Sc2FeRuCo4C2 (I4/mmm)
functional: GGA-PBEsol
volume: 11 Å³ per atom